First-principles data

When an F atom (bonded to Mo, and to Al of the surface) of intact adsorbed MoF6 on a-Al2O3 (7.2 F/nm²) (coverage 0.90 per nm²) is calculated with r2SCAN+rVV10 (remark: one small patch, and a learned potential made the glass; the surface is metastable, as it has a lower form; at best metastable, as a reacted form is lower), the bond length F-Mo is 1.95 Å, the bond length F-Al (to the surface) is 1.95 Å and the height above the adsorbate-free surface's top heavy atom is 0.0 Å. We ran r2SCAN+rVV10 on an F atom (in F4Mo; bonded to Mo, and to Ti of the surface; one of 2 alike) of reacted MoF6 (split into F4Mo (on Si and Ti) and 2 × F (on Ti)) on bare TiSi2 (001) substrate (C54 phase) (coverage 0.64 per nm²) (remark: the thin slab distorts; the surface is metastable, as it has a lower form; other products may be lower) and found that its bond length F-Mo is 2.07 Å, its bond length F-Ti (to the surface) is 1.98 Å and its height above the adsorbate-free surface's top heavy atom is 2.0 Å.